Calculated properties

Within PET-MAD-S 1.6 (machine-learned potential), a Ta(W) center (site 2 of 2) in MoSe8TiW2 (space group Cm) (1 in 4) (remark: doubtful: it includes the strain energy of another functional's geometry) is found to have a substitution energy of -1.06 eV.
Within r²SCAN, a P(Pt) center in 1T-platinum ditelluride (1 in 9) (remark: doubtful) is found to have a substitution energy of 1.76 eV.
A F(O) center in FeLa2LiO6 (space group R-3) (1 in 24) was studied in PBEsol (remark: not the ground state), where its substitution energy equals -1.74 eV.
An In(Ge) center in Cs2GeSb2 (space group C2/c) (1 in 6) was studied in r²SCAN, where its substitution energy equals -0.09 eV.